DFT results

compound, case, method, remark, result
MoS2 monolayer, "one impact of a neutral 50 eV Ar atom, impact at 55° to the surface normal on a slab at 0 K, incoming line at perpendicular distances of 1.18 and 1.53 Å from two uppermost S atoms, depth positive below the highest host atom and negative above", r2SCAN molecular dynamics, "one trajectory, not a mean", E_kin of the projectile at 26.5 fs 36.99 eV; E_kin of the projectile at 27.5 fs 35.82 eV; E_kin of the projectile at 41.7 fs 29.66 eV; E_kin of the projectile at 58.2 fs 29.91 eV; E_kin of the projectile at 80 fs 30.54 eV; E_kin of the projectile at 96 fs 30.66 eV
"F-bearing amorphous Al2O3, rearranged", "one impact of a neutral 25 eV Ar atom, incident along the surface normal, impact point 0.1 Å from the centre of the widest gap among the topmost atoms, path 0.39 Å from Al at 1.4 Å below the top and 1.55 Å from O at 0.9 Å below the top, substrate at 0 K, depths relative to the highest host atom, positive downward", r2SCAN molecular dynamics, "one trajectory, not a mean; a learned potential made the glass", E_kin of the projectile at 55.5 fs 1.57 eV; E_kin of the projectile at 76.1 fs 1.99 eV; E_kin of the projectile at 118.1 fs 2.08 eV; E_kin of the projectile at 138.3 fs 2.07 eV; E_kin of the projectile at 158 fs 2.06 eV; E_kin of the projectile at 199.7 fs 2.04 eV
"O/Mo(110) (2×1), θ = 0.5 ML, threefold-hollow adsorption", "one impact of a neutral 15 eV Ar atom, incident normal to the surface, aimed at a point 0.1 Å from the highest Mo atom, on a line 1.77 Å from O 1.1 Å above the top and 1.78 Å from O 1.1 Å above the top, slab at 0 K, depths below the host's highest atom, with negative values above it", r2SCAN molecular dynamics, "one trajectory, not a mean", E_kin of the projectile at 1.3 fs 15.03 eV; E_kin of the projectile at 8.9 fs 14.94 eV; E_kin of the projectile at 16.6 fs 14.36 eV; E_kin of the projectile at 24.7 fs 11.84 eV; E_kin of the projectile at 36.3 fs 1.72 eV; E_kin of the projectile at 51.4 fs 4.77 eV
clean TiN(100) surface, "one impact of a neutral 50 eV Ar atom, incident perpendicular to a 0 K slab, targeted 0.1 Å from the middle of the widest opening between the top atoms, undeflected path passing 1.40 Å from one top N atom and 1.58 Å from another, depths positive below and negative above the uppermost host atom", r2SCAN molecular dynamics, "one trajectory, not a mean", E_kin of the projectile at 29.7 fs 11.76 eV; E_kin of the projectile at 94.5 fs 2.49 eV; E_kin of the projectile at 137.8 fs 6.54 eV; E_kin of the projectile at 159.8 fs 7.86 eV; E_kin of the projectile at 190.6 fs 8.02 eV